Mo₅Si₃ (I4/mcm), off-center Cl on the Mo site, Mo site, Wyckoff 4b; r2SCAN + defect scattering theory (remark: not checked against measurements); isotropic average of the dilute-limit defect resistivity per at.%: 59.7 μΩ cm per at.%; a-axis residual resistivity per atomic percent in the dilute limit: 55.0 μΩ cm per at.%; c-axis residual resistivity per atomic percent in the dilute limit: 69.3 μΩ cm per at.%
Al (Fm-3m), Li on Al's site; LAK + defect scattering theory; dρ_0/dc (c → 0): 0.775 μΩ cm per at.%
Ni₂Al₃ (P-3m1), Mg_Al center, Al site, Wyckoff position 2d; PBEsol + defect scattering theory (remark: not checked against measurements); isotropic average of the dilute-limit defect resistivity per at.%: 2.31 μΩ cm per at.%
Al₃Zr (Pm-3m), off-center Cl on the Al site; PBEsol + defect scattering theory (remark: not checked against measurements); dρ_0/dc (c → 0): 16.0 μΩ cm per at.%